We ran PBEsol on MnInGaTe₄ in I4̄ (remark: not the ground state) and found that its lowest zone-center optical phonon frequency (negative if imaginary) is 47.62 cm⁻¹.

When NaAuBaTeSe in P2 (-2.4% uniaxial strain along [010]) is calculated with r2SCAN, the volume per atom is 32.9 A^3/atom.